First-principles data

With r2SCAN, we obtain for RuTaSb (space group No. 216) a calculated bandgap energy of 0.86 eV.